Simulation summary

## zinc-blende InP in F-43m, O on P's site next to P on In's site, charge +1, C3v symmetry
r2SCAN results
remark: further local modes may be missing
average O–In bond length (3 bonds of the defect O, 64-site supercell, single k-point): 2.169 Å
mean P–P distance (defect P to 3 neighbours, 64-site cell, 1 k-point): 2.272 Å
net spin magnetic moment: 0 μ_B